DFT results

Si2CGe (space group Pmn2_1), neutral point defect Si_C, calculated in a cell of 32 atoms by DFT (PBE) => DOS near E_F (about ±0.4 eV) 0.169 states/eV per atom
Cu3Sn (space group P6_3/mmc), neutral point defect N_i, calculated in a cell of 24 atoms by DFT (PBEsol) => DOS near E_F (about ±0.4 eV) 0.314 states/eV per atom